{"formula": "trigonal TaVC", "sg": "P3m1, no. 156", "case": "neutral vanadium antisite on the tantalum site, 27-atom simulation cell", "xc": "WC", "density of states N(E) averaged over approximately EF ± 0.4 eV [states/eV per atom]": 0.530}
{"formula": "cubic Tl2SiF6", "sg": "Fm-3m, no. 225", "case": "neutral missing fluorine atom (v_F), 36-atom simulation cell", "xc": "GGA-PBE", "calculated maximum bandgap in the neighbourhood of the Fermi energy [eV]": 3.548, "calculated HOMO-LUMO gap [eV]": 0.377}